formula; symmetry; method; result
monoclinic TaO5As; #9; r2SCAN meta-GGA; "density 5.87 g/cm³; energy above competing phases -46 meV/atom; cohesive energy 5.79 eV/atom"
SrYPt2As2; P63/mmc; r2SCAN meta-GGA; "density 9.02 g/cm³; energy above competing phases -9 meV/atom; cohesive energy 5.12 eV/atom; states at Fermi level 0.30 per eV per atom"